DFT results

transition-state theory on RPBE//r2SCAN+rVV10 predicts that the reaction Si2H6(g) → Si2H5* + H* (dissociative adsorption) at the two atoms of one dimer (bare Si and bare Si) on clean silicon (001) surface with a 2×1 reconstruction (A = 2.36 nm² per surface cell) (remark: r2SCAN+rVV10 missed its lab check on barriers) has a log10 of the reaction rate per free site in s⁻¹ from the gas at 1 Torr and 400 °C of -1.6, a log10 of the reaction rate per free site in s⁻¹ from the gas at 1 Torr and 600 °C of -1.0, a log10 of the reaction rate per free site in s⁻¹ from the gas at 1 Torr and 800 °C of -0.5 and a log10 of the reaction rate per free site in s⁻¹ from the gas at 1 Torr and 1000 °C of -0.2.